ωB97M-V//ωB97X-D3(BJ) run on the gas-phase dissociation IrCp(NCMe)⁻ → Ir(NCMe) + Cp⁻, NCMe: acetonitrile (remark: not checked against measurements; the ion may have a lower form) finished: ΔE_diss(0 K) = 3.50 eV
HSE06 on r2SCAN geometries run on amorphous-phase Ga2O3, Ga atom (neighbours O at 1.88, 1.93 and 1.94 Å; H at 1.54 Å; nearest metal Ga at 2.76 Å; 1.54 Å from the defect) at an O vacancy holding one H (charge 0; as H on metal; the missing O was bonded to 3 Ga; nearest metals Ga at 1.6 Å, Ga at 1.8 Å, Ga at 2.3 Å, Ga at 3.3 Å and Ga at 3.7 Å) (remark: a learned potential made the glass; this form is never the stable one in HSE06) finished: spin-up minus spin-down s-electron count in the atomic PAW sphere = -0.004 electrons, p component of the local spin magnetization in the PAW sphere = 0.024 electrons, spin-up minus spin-down d occupation in the atom's PAW sphere = 0.011 electrons
TASK run on Ga vacancy near the interface of amorphous HfO2 on amorphous InGa3Zn2O8, 3.0 Å into the amorphous InGa3Zn2O8 from interface 1 (remark: one site in one model; one charge is only metastable; the glass itself may hold the carrier; the defect moves or rebonds away from this site; includes a wider rearrangement of the stack; a lower state of another sort isn't counted; the same calculation in HSE06 missed its lab check) finished: (+3/+2) charge transition level above the VBM of amorphous InGa3Zn2O8 = -0.66 eV
HSE06 on r2SCAN geometries run on amorphous GaZnO_x (Ga/Zn = 1/1), O atom (bonded to 1 Ga and 2 Zn; 2.84 Å from the defect) at an O vacancy holding one H (charge +1; as H on metal; the missing O was bonded to 1 Ga and 3 Zn; nearest metals Zn at 2.0 Å, Zn at 2.0 Å, Ga at 2.1 Å, Zn at 2.1 Å and Ga at 3.2 Å) (remark: such values missed their lab check; a learned potential made the glass) finished: NQCC C_Q for ¹⁷O = 4.51 MHz